First-principles data

Crystal	Case	Method	Remark	Result
near-interface oxygen vacancy at SiO2/4H-SiC(1-100)	1.2 Å into the amorphous SiO2 from interface 2, at a site bonded to 2 Si, Fermi level at the VBM of 4H-SiC, against O2 molecules	DFT-HSE06	one site in one model; not checked against measurements	formation energy (charge +2) 5.48 eV; formation energy (charge +1) 5.71 eV; formation energy (charge 0) 5.77 eV
BCl adsorbed on Cu(111)	-	optB88-vdW//rev-vdW-DF2	the same calculation in rev-vdW-DF2 missed its lab check	formation energy (against BH3(g), HCl(g) and H2(g)) -1.21 eV
Ir(CH2CHCH2)2(CH2CHCH) adsorbed on the Al/Ir-terminated IrAl(110) surface	-	rev-vdW-DF2	this method missed its lab check	formation energy (against Ir(s), CH4(g) and H2(g)) 8.02 eV
CH3C(O)CHC(CH2)O adsorbed on the Ni/Si-terminated NiSi(111) surface	-	RPBE//rev-vdW-DF2	the same calculation in rev-vdW-DF2 missed its lab check	formation energy (against CH4(g), H2O(g) and H2(g)) 5.76 eV
atomic H adsorbed on Mo(110) precovered with 5.3 CH3 per nm²	1.12 nm² cell	optB88-vdW//rev-vdW-DF2	the same calculation in rev-vdW-DF2 missed its lab check on clean surfaces	formation energy (against H2(g)) -0.59 eV; change in adsorption energy from the clean surface (positive if weaker) 0.08 eV
NH2NH adsorbed on Rh(111) with an Cl precoverage of 4.0 nm⁻²	simulation cell of 1.01 nm² in the surface plane	rev-vdW-DF2	this method missed its lab check on clean surfaces	formation energy (against NH3(g) and H2(g)) 0.64 eV; change in adsorption energy from the clean surface (positive if weaker) 0.19 eV
F occupying the oxygen site in amorphous 2:3:1 In-Ga-Zn oxide	O site, d(In–O) = 2.05, 2.08, 2.11 Å in the defect-free cell, E_F = E_CBM, chemical potentials from ½F2 and ½O2	DFT-HSE06	a learned potential made the glass; not checked against measurements; one site in one model; the ion has left its site, so it's more like an interstitial near a neutral vacancy	formation energy (charge -1) 0.45 eV
O_i in low-density a-InGaZnO4 (ρ = 5.53 g/cm³)	at a site where it rests at charge 0 as a peroxide ion, with O bonded to Zn at 1.89 Å, In at 2.10 Å, and O bonded to Ga at 1.88 Å, Zn at 2.13 Å, Fermi level at the conduction band minimum, against ½O2	HSE06 (relaxed in HSE06)	a learned potential made the glass; not checked against measurements, and a related check on crystals missed; one site in one model; includes a lasting rearrangement of the glass	formation energy (charge -1) 0.53 eV; formation energy (charge -2) -0.68 eV
an O vacancy near the interface of Al2O3 on Al0.25Ga0.75N(0001)	1.7 Å into the amorphous Al2O3 from interface 2, the N face, (000-1), of Al0.25Ga0.75N against Al2O3, at a site bonded to 3 Al, Fermi level at the VBM of Al0.25Ga0.75N, against O2 molecules	HISS	one site in one model; not checked against measurements	formation energy (charge +1) 4.05 eV
O interstitial in amorphous In-Zn-O (In:Zn = 2:1)	at a site where it rests at charge 0 as a peroxide ion, with O bonded to In at 2.20 Å, In at 2.26 Å, and O bonded to In at 2.18 Å, In at 2.26 Å, In at 2.31 Å, Fermi level at the conduction band minimum, against ½O2	HSE06 (relaxed in HSE06)	a learned potential made the glass; not checked against measurements, and a related check on crystals missed; one site in one model; the glass itself moved as HSE06 relaxed it	formation energy (charge 0) 0.82 eV
Al(Me-amd)(CH3) adsorbed on Ru(0001)	Me-amd: N,N'-dimethylacetamidinate	optB88-vdW//rev-vdW-DF2	the same calculation in rev-vdW-DF2 missed its lab check	formation energy (against Al(s), CH4(g), NH3(g) and H2(g)) 1.19 eV
Ru(tmm) adsorbed on Al-terminated RuAl(100)	tmm: trimethylenemethane	r2SCAN+rVV10//rev-vdW-DF2	the same calculation in rev-vdW-DF2 missed its lab check	formation energy (against Ru(s), CH4(g) and H2(g)) 4.54 eV
V_O near the m-HfO2(001)/a-SiO2 interface	2.0 Å into the amorphous SiO2 from interface 1, at a site bonded to 2 Si, Fermi level at the VBM of monoclinic HfO2, against O2 molecules	HISS	one site in one model; not checked against measurements	formation energy (charge +2) -3.97 eV; formation energy (charge +1) 0.98 eV
F on O's site in amorphous Ga-Zn oxide (Ga:Zn = 1:5)	at an O site originally bonded to Zn at 1.89 Å, Zn at 1.94 Å, Zn at 1.96 Å, Zn at 2.19 Å, Fermi level at the conduction band minimum, against ½F2 and ½O2	DFT-HSE06	a learned potential made the glass; not checked against measurements; one site in one model; the ion has left its site, so it's more like an interstitial near a neutral vacancy	formation energy (charge -1) -0.43 eV
EtCp adsorbed on Ni(111)	-	optB88-vdW//rev-vdW-DF2	the same calculation in rev-vdW-DF2 missed its lab check	formation energy (against CH4(g) and H2(g)) 5.27 eV
interstitial O in amorphous Ga-Zn oxide (Ga:Zn = 2:1)	at a site where it rests at charge 0 as a peroxide ion, with O bonded to Ga at 2.04 Å, Ga at 2.21 Å, and O bonded to Zn at 1.94 Å, Ga at 2.03 Å, Fermi level at the conduction band minimum, against ½O2	HISS	a learned potential made the glass; not checked against measurements, and a related check on crystals missed; one site in one model	formation energy (charge 0) 1.32 eV; formation energy (charge -2) -3.00 eV